| compound | space group | case | functional | result |
|---|---|---|---|---|
| MgMnInO4 | P4122 | - | r2SCAN+U | rms atomic displacement of magnesium per Cartesian direction at 298 K 0.075 Å; rms atomic displacement of manganese per Cartesian direction at 298 K 0.064 Å; rms atomic displacement of indium per Cartesian direction at 298 K 0.068 Å; rms atomic displacement of oxygen per Cartesian direction at 298 K 0.076 Å |
| CsLuCdTe₃ | Cmcm | - | HSE06 with spin–orbit coupling | intrinsic a-axis thermopower at 900 K -357 μV K⁻¹; undoped b-axis Seebeck coefficient at 900 K 484 μV K⁻¹; Seebeck tensor component S_cc at 900 K without doping 484 μV K⁻¹ |
| Ba₃SrTa₂O₉ | P3̄m1 | - | DFT-r2SCAN | E_f -3.27 eV per atom |
| NiFeTeO₆ | P4₂nm | T/K = 300 | r2SCAN+U | upper cut-off frequency enclosing 50% of the integrated spectral thermal conductivity κ(ω) for 100 nm grains 112 cm^-1; upper cut-off frequency enclosing 90% of the integrated spectral thermal conductivity κ(ω) for 100 nm grains 257 cm^-1 |